Computed values

r2SCAN meta-GGA run on Na2LaScSeS3 (Pm) finished: lowest optical phonon at the zone centre (negative if imaginary) = 66.80 cm⁻¹, mean electronic relative permittivity = 5.311, long-wavelength refractive index (mean over directions) = 2.305